DFT results

crystal & symmetry & case & theory & result \\
\hline
Hf₄C₃Ge & P6₃/mmc, No. 194 & neutral C-site vacancy (V_C) (site 1 of 2), 48-atom simulation cell & r2SCAN-L & near-Fermi-level density of states (DOS, window half-width ≈ 0.4 eV) 0.267 states/eV per atom \\
Ba₂SrS₃(10-10) slab & P-3m1, No. 164 & 7.6 Å thick & r²SCAN & VBM depth below vacuum 4.93 eV \\
TiTa₅C₃ & R3, No. 146 & neutral Ta-site vacancy (V_Ta) (site 2 of 3), 36-atom simulation cell & r2SCAN+D3(BJ) & near-Fermi-level density of states (DOS, window half-width ≈ 0.4 eV) 0.469 states/eV per atom \\
beta-MoB(100) slab & - & 6.3 Å thick & GGA-PBEsol & near-Fermi-level density of states (DOS, window half-width ≈ 0.2 eV) 0.712 states/eV per atom \\
CdZn₂Se₃(010) slab & Cc, No. 9 & 18.4 Å thick & Stillinger-Weber (force field) & surface energy σ 0.87 J/m2 \\
Y₂AlCo₃ & R-3m, No. 166 & - & GGA-PBEsol & near-Fermi-level density of states (DOS, window half-width ≈ 0.4 eV) 1.140 states/eV per atom \\
CaRh2Al2 & P4/nmm & - & r²SCAN & formation energy per atom -0.85 eV per atom \\
Cs₂ThI₆ & - & film with its surfaces parallel to the (111) planes, approximately 14 Å thick, indexed in the ordered unit cell, with Br on the outermost I sites & r²SCAN & computed direct band gap 3.664 eV \\
Ni₇As₂Te & I4/mmm, No. 139 & Zn replacing Ni (Zn_Ni) (12-fold site), x_Zn = 2.86% & HSE & near-Fermi-level density of states (DOS, window half-width ≈ 0.4 eV) 0.441 states/eV per atom \\
Sc₆AlN₇ & I4/mmm, No. 139 & - & r²SCAN & formation energy per atom -2.03 eV per atom \\
ZrTaSe₂Te₂ & P-3m1, No. 164 & Nb replacing Ta (Nb_Ta), x_Nb = 25% & r2SCAN+D3(BJ) & near-Fermi-level density of states (DOS, window half-width ≈ 0.4 eV) 0.381 states/eV per atom \\
MgGaAlSeS2Te & P1 & - & HSE & mean nearest-neighbour (NN) distance of sulfur for a coordination number of 3 2.352 Å \\